Simulation summary

Formula	Case	Functional	Remark	Segregation energy relative to a substitutional site in bulk Cu (negative = favorable segregation) [eV]
aluminum at a Σ = 17 (410)[001] symmetrical tilt boundary in an fcc copper bicrystal	substituting for Cu 1.9 Å from the boundary plane, one solute atom per 0.79 nm²	DFT-r2SCAN	this method missed its lab check	0.04